Computed values

Task: estimate the PBE0-D3(BJ)//ωB97X-D3(BJ) result for gaseous MoCl2(NCMe)2 (name: bis(acetonitrile)dichloromolybdenum) (remark: not checked against measurements; the ion may have a lower form).
Answer: adiabatic electron affinity (the anion is rearranged) 1.89 eV

Q: What does ωB97M-V//ωB97X-D3(BJ) give for gaseous Pt(CO)(py) (name: carbonyl(pyridine)platinum) (remark: not checked against measurements)?
A: The adiabatic electron affinity is 0.73 eV.